Simulation summary

rev-vdW-DF2 predicts that the band of the bend of OH bonded to Si (mixed with the Si-O stretch of OH bonded to Si; the higher in wavenumber of 2 such; one mode per cell) at the reacting site before the step O-H* + O-HfCl3* → (O)2HfCl2* + HCl (earlier: HfCl4 binds at O-H and loses Cl as HCl) on amorphous SiO2 with 4.1 OH/nm² (simulation cell of 1.5 nm²) (remark: not checked against measurements; one small patch, and a learned potential made the glass) has an IR band intensity per simulation cell (electric field along the surface normal) of 6.3 km/mol.
GGA-PBEsol gives the band of the rock of CH3 bonded to C (mixed with the C-C stretch of CH3 bonded to C; rock of CH3 bonded to N; the 2nd highest in wavenumber of 4 such; 5 modes per cell) at the reacting site after the step Hf(NEtMe)4 → Hf(NEtMe)3* + NEtMe* on p(2×2) asymmetric-dimer phase of bare Si(100) (simulation cell of 1.2 nm²) (remark: not checked against measurements; the product may have lower forms; rough, from few k-points) an infrared band strength per cell, summed over the two in-plane axes of 32 km/mol.
r2SCAN+rVV10 predicts that the band of the rock of NH2 bonded to N (mixed with the bend of NH bonded to Mo and N; one mode per cell) at the reacting site after the step N-MoF5* + N2H4 → N-MoF4(NHNH2)* + HF (earlier: MoF6 binds at N-H and loses F as HF; one surface proton had also moved) on β-Si3N4(0001) with 6.0 NH2/nm² and 6.0 NH/nm² (simulation cell of 1.5 nm²) (remark: not checked against measurements; the product may have lower forms) has an IR band intensity per simulation cell (electric field along the surface normal) of 18 km/mol.
GGA-PBEsol gives the band of the bend of OH bonded to three La (mixed with the bend of OH bonded to two La; the 5th highest in wavenumber of 6 such; 6 modes per cell) on hydroxylated (0001) face of La2O3 in the hexagonal phase with an areal density of 10.0 OH per nm² (simulation cell of 1.2 nm²) (remark: not checked against measurements; one of several forms of this termination) an IR band intensity per simulation cell (electric field along the surface normal) of 21 km/mol.
GGA-PBEsol gives the band of the antisymmetric C-H stretch of CH2 bonded to C and N (2 modes per cell) at the reacting site after the step O-H* + Hf(NEtMe)4 → O-Hf(NEtMe)3* + HNEtMe on OH/H-terminated Ge(100)-(2×1) (one of each per dimer, all OH on the same side of the dimer row) (simulation cell of 1.3 nm²) (remark: not checked against measurements; the product may have lower forms; rough, from few k-points) an infrared band strength per cell, summed over the two in-plane axes of 58 km/mol.
GGA-PBEsol gives the band of the bend of OH bonded to two Hf (the 2nd highest in wavenumber of 5 such; one mode per cell) at the reacting site before the step O-H* + O-HfCl3* → (O)2HfCl2* + HCl (earlier: HfCl4 binds at O-H and loses Cl as HCl) on hydroxylated monoclinic HfO2(-111) slab carrying 2.3 bridging and 2.3 terminal OH groups per square nanometer (simulation cell of 1.3 nm²) (remark: not checked against measurements) an IR band intensity per simulation cell (electric field along the surface normal) of 12 km/mol.
r2SCAN+rVV10 predicts that the band of the rock of CH3 bonded to Si (mixed with the antisymmetric Si-C stretch of CH3 bonded to Si; the 3rd highest in wavenumber of 3 such; 2 modes per cell) at the reacting site after the step SiMe3(NMe2) → SiMe3* + NMe2* on adsorbate-free (0001) surface of the α polymorph of Al2O3 (simulation cell of 1.4 nm²) (remark: not checked against measurements; the product may have lower forms) has an IR band intensity per simulation cell (electric field along the surface normal) of 1.4 km/mol.
GGA-PBEsol predicts that the band of the bend of SiH bonded to two Cl and Si (the higher in wavenumber of 2 such; one mode per cell) at the reacting site after the step SiH2Cl2(g) → SiHCl2* + H* (at the two atoms of one dimer (bare Si and bare Si)) on clean Si0.5Ge0.5(001)-2×1 (simulation cell of 2.5 nm²) (remark: not checked against measurements; the product may have lower forms; rough, from few k-points) has an infrared band strength per cell, summed over the two in-plane axes of 51 km/mol.
r2SCAN+rVV10 predicts that the band of the Mo-O stretch of O bonded to Mo and Ru (one mode per cell) at the reacting site after the step MoO2Cl2 → MoOCl2* + O* on bare Ru(0001) (1.0 nm² cell) (remark: not checked against measurements; the product may have lower forms) has an IR band intensity per simulation cell (electric field along the surface normal) of 0.9 km/mol.
GGA-PBEsol gives the band of the rock of CH3 bonded to N (the 2nd highest in wavenumber of 4 such; one mode per cell) at the reacting site after the step SiMe3(NMe2) → SiMe3* + NMe2* on bare AlN(10-10) (simulation cell of 0.9 nm²) (remark: not checked against measurements; the product may have lower forms) an IR band intensity per simulation cell (electric field along the surface normal) of 0.8 km/mol.
r2SCAN+rVV10 predicts that the band of the Zr-F stretch of F bonded to two Zr (mixed with the antisymmetric Zr-F stretch of F bonded to three Zr; skeletal bend at Zr bonded to five F and three O; 6 modes per cell) on fluorinated monoclinic ZrO2(-111), with 18.0 F per nm² (1.3 nm² cell) (remark: not checked against measurements; less sure, as it couples to atoms that were held) has an IR band intensity per simulation cell (electric field along the surface normal) of 63 km/mol.